Simulation summary

| compound | symmetry | case | functional | remark | result |
|---|---|---|---|---|---|
| Nb4Mo3Ru7 | P2/m | - | HSE06 | - | near-Fermi-level density of states (DOS, window half-width ≈ 0.4 eV) 0.408 states/eV per atom |
| Mg2SiGeO6 | C2/m, #12 | - | MACE-MPA-0 (machine-learned potential) | - | volume 9 A^3/atom |
| Ti3WIr2 | P4/mmm, #123 | (110) slab, 8.8-Å-thick slab | r2SCAN | - | work function Φ 4.5 eV |
| InAlSe2 | I4/mcm, #140 | - | SG4 | - | single-crystal elastic constant C33 96.10 GPa; single-crystal elastic constant C44 24.49 GPa; Poisson's ratio (Voigt–Reuss–Hill average) 0.223; v_L (polycrystal) 3.680 km s⁻¹; isotropic aggregate V_S 2.197 km s⁻¹; Debye temperature (elastic) 249.5 K |
| NiAu5In4 | C2/m, #12 | - | HSE06 | doubtful: it includes the strain energy of another functional's geometry | formation energy per atom -0.2 eV atom⁻¹ |
| BaPdSn | P2_13, #198 | neutral Pd monovacancy, supercell of 24 atoms | r2SCAN | - | average outward breathing displacement of the defect's nearest neighbours -0.400 Å; maximum host-atom displacement Δr_max 0.406 Å |
| IrRh2Al8 | P1 | - | r2SCAN | - | cell parameter a 4.199 Å; unit cell dimension b 5.019 Å; unit-cell edge length c 8.670 Å |
| Rb2BaCd2Se2S2 | Cm, #8 | - | PET-MAD-S 1.6 (machine-learned potential) | - | G_Hill 9.94 GPa; Hill Young's modulus E_H 25.18 GPa; Γ-point frequency of the computational cell's topmost phonon branch 274.3 cm^-1; mixing energy relative to Rb2BaCd2Se4 and Rb2BaCd2S4 in the C2/m structure 2.073 meV/atom; Poisson's ratio (Voigt–Reuss–Hill average) 0.266; v_L (polycrystal) 2.707 km s⁻¹ |
| Pd5Au4Bi | P4/mmm, #123 | (110) slab, 9.5-Å-thick slab | PBEsol | - | γ_surf 1.1 J/m² |
| V5Ga2C3 | R-3m | neutral V-on-Ga antisite, 40-atom cell, from the pure elements | MACE-MPA-0 (machine-learned potential) | - | ΔE_f 1.2 eV |
| Ag5Se4 | I4/m | - | HSE06 | - | near-Fermi-level density of states (DOS, window half-width ≈ 0.4 eV) 0.358 states/eV per atom |
| Ca2SnTe3 | Immm | (100) surface, 8.9 Å film | r2SCAN | - | calculated band gap 1.1 eV |
| WC-type HfS | - | - | TASK | - | near-Fermi-level density of states (DOS, window half-width ≈ 0.2 eV) 0.054 states/eV per atom |
| Pd4P | I4_1/a, #88 | (110) slab, 5.4-Å-thick slab | HSE06 | - | work function Φ 4.6 eV |
| GaAlPSb | P3m1 | neutral Ga-on-P antisite (site 1 of 3), 48-atom cell | LDA | doubtful: the moment doesn't fit the electron count, so bands are partly filled on this k-mesh | net spin magnetic moment per cell 1.095 Bohr magnetons; largest on-site spin moment 0.235 Bohr magnetons |
| Co4Pt4Ni | I4/mmm | (100) surface, 7.9 Å film | PBEsol | - | γ_surf 2.5 J/m² |
| Ca3SeC3 | P-6m2, #187 | (11-20) slab, 4.0-Å-thick slab | r2SCAN | - | calculated band gap 1.2 eV |
| LaAg3Sb2 | P-3m1, #164 | neutral antisite Sb on the Ag sublattice (6-fold site), relative to the pure elements, supercell of 36 atoms | AM05 | doubtful: it includes the strain energy of another functional's geometry | ΔE_f 1.1 eV |
| In2Al3P5 | C2, #5 | - | r²SCAN+D3(BJ) | - | calculated largest spacing between adjacent energy levels near the Fermi level 1.980 eV; calculated ε(lowest unoccupied) − ε(highest occupied) 1.980 eV |
| LaNi2GeN | Cmcm | - | PET-OMat-S (machine-learned potential) | without LO-TO splitting | highest-frequency Γ mode without LO–TO splitting 545 cm^-1 |
| Ru7Ge2Si5 | P4/mmm, #123 | - | LDA (VWN) | - | near-Fermi-level density of states (DOS, window half-width ≈ 0.4 eV) 0.186 states/eV per atom |
| La3Sb2S | P-3m1, #164 | - | r2SCAN | - | near-Fermi-level density of states (DOS, window half-width ≈ 0.2 eV) 0.363 states/eV per atom |
| Y5PtAu4 | P4/mmm, #123 | (101) slab, 6.9-Å-thick slab | HSE12s | doubtful: it includes the strain energy of another functional's geometry | γ_surf 1.2 J/m² |
| Y4AgIn | P4/mmm | (110) surface, 7.5 Å film | HISS | - | work function Φ 3.1 eV |
| CuSO4 | P2_1/m, #11 | - | HLE17 | not the ground state | calculated band gap 0.8 eV |
| PbCdSe2 | P63mc | Al substituting for Pb, 1 in 8 | r2SCAN | - | cell parameter a 4.236 Å; unit-cell edge length c 15.74 Å; avg. dopant–NN distance (3 neighbors) 2.420 Å; relative change in volume per atom -0.158 % |
| Au2Ag | I4/mmm | - | BEEF-vdW | - | near-Fermi-level density of states (DOS, window half-width ≈ 0.2 eV) 0.298 states/eV per atom; average Fermi velocity 11.10 10⁵ m/s |
| FeRhPd | P4/nmm, #129 | - | PET-OMat-S (machine-learned potential) | without LO-TO splitting | highest-frequency Γ mode without LO–TO splitting 283 cm^-1 |
| MoTe2 | P-6m2, #187 | two-dimensional structure, N = 4 layers | HISS | doubtful | electron effective mass 0.51 m_0 |
| AuCu4 | C2/m, #12 | neutral antisite Au on the Cu sublattice, Au-rich limit, 30-atom supercell | PBEsol | doubtful: it relaxed to a cell whose proportions differ from the given one's by over 8% | ΔE_f 0.1 eV |
| CaWO4 | C2/c, #15 | - | HSE06 | - | calculated largest spacing between adjacent energy levels near the Fermi level 5.641 eV; calculated ε(lowest unoccupied) − ε(highest occupied) 5.641 eV |
| RbGeVCl6 | P312, #149 | (11-20) slab, 13.0-Å-thick slab | HSE06 | doubtful: it includes the strain energy of another functional's geometry | γ_surf 0.1 J/m² |